Compound & System & Theory & Remark & Shortest nonbonded distance from adsorbate F to surface Ga [Å] & Largest change in S-F bond length on adsorption [Å] \\
\hline
SF6 adsorbed on bare GaAs(110) & coverage 0.74 per nm², intact & r2SCAN+rVV10 & at best metastable, as a reacted form is lower in r2SCAN+rVV10 & 2.75 & 0.020 \\